Calculated properties

We ran r2SCAN+U on Tl2AgNpBr8 [P2/m] and found that its formation energy from the elements is -1.05 eV atom⁻¹.